DFT results

Calculations on Cr₅Ir [P4/mmm] (at 8 gigapascals) with DFT (LDA) (remark: doubtful) yield a max. atomic spin moment ms of 0.000 Bohr magnetons.

Calculations on MnV₄Co₂Pd [I4/mmm] with DFT-r2SCAN (remark: doubtful) yield a volume per atom of 13.0 Å³/atom.

With DFT-r2SCAN, we obtain for PbHfSe₃ [Amm2] a strong-absorption edge at α = 10 × 10⁴ cm⁻¹ of 1.918 eV, a reflectivity at 589 nm of 43.54 %, a real part of the complex refractive index at 589 nm of 4.551, an optical constant k at λ = 589 nm of 1.195 and a real part of the complex refractive index at 193 nm of 1.251.

With DFT-PBEsol, we obtain for tetragonal SrSnO3 [I4/mcm] (at 6 GPa) a strong-absorption edge at α = 10 × 10⁴ cm⁻¹ of 3.825 eV, a reflectivity at 589 nm of 13.48 %, a real part of the complex refractive index at 589 nm of 2.160, an optical constant k at λ = 589 nm of 0.000, a real part of the complex refractive index at 193 nm of 2.646 and an optical constant k at λ = 193 nm of 0.584.

Calculations on BaPt₃Cu₂ [P6/mmm] with HSEsol yield a c33 of 254.8 GPa, a c44 of 61.01 GPa, a Poisson's ratio (Voigt–Reuss–Hill average) of 0.297, a longitudinal sound speed in the polycrystalline material of 4.198 km/s, a polycrystalline transverse sound velocity of 2.257 km/s and an elastic Debye temperature θD of 288.6 K.

With DFT-PBEsol, we obtain for Nb₁₁W [Immm] (at 5 gigapascals) a volume per atom of 16.9 Å³/atom.

With rVV10, we obtain for C₁₂H₈AgN₅Se₃ [C2] (remark: doubtful) an electron band mass of 0.64 mₑ.

With HSE06+D3(BJ), we obtain for TlGaSeTe [R3m] a volume per atom of 28.8 Å³/atom.

With DFT-HSE06, we obtain for Pb₂FeNbO₆ [Fm3̄m] (remark: not the ground state; doubtful: it includes the strain energy of another functional's geometry) an E_form of -1.86 eV atom⁻¹.

With MACE-MPA-0 (machine-learned potential), we obtain for Ir₂Pt₂Ni₃Al₇ [P4/mmm] a lowest q = 0 optical phonon frequency ν_opt (minus sign if imaginary) of 40.62 1/cm.

In experiments on unstrained Tl3AsSe3 (R3m), the band gap is 1.3 eV. With GW (G0W0 from PBEsol), we obtain for Tl₃AsSe₃ [R3m] (uniaxial strain ∥ [11̄00]: +1.5%) a theoretical minimum direct band gap of 0.945 eV.

Calculations on YLuAu₆ [Pmm2] (uniaxial strain ∥ [001]: +0.75%) with DFT-PBEsol yield a volume per atom of 18.8 Å³/atom.